According to r²SCAN, the (100) face of PdRh₂Sn [I4/mmm, #139] (4.1 Å film) has a mean distance to the nearest neighbour of 2.674 Å, a distance between the film's outermost nuclei of 2.180 Å and a shortest distance between two atoms of 2.661 Å.
At the r²SCAN level, the (001) face of Co₆NiTi₅ [Immm, #71] (17.8 Å film) shows a mean distance to the nearest neighbour of 2.426 Å, a distance between the film's outermost nuclei of 16.35 Å and a shortest distance between two atoms of 2.292 Å.
At the r²SCAN level, the (001) surface of IrInO4 [P21/c] (13.1 Å film) shows a mean distance to the nearest neighbour of 1.951 Å, a distance between the film's outermost nuclei of 12.22 Å and a shortest distance between two atoms of 1.831 Å.
At the r²SCAN level, the (001) face of Pd₈Pt₂Rh [C2/m, #12] (5.9 Å film) shows a mean distance to the nearest neighbour of 2.640 Å, a distance between the film's outermost nuclei of 5.041 Å and a shortest distance between two atoms of 2.598 Å.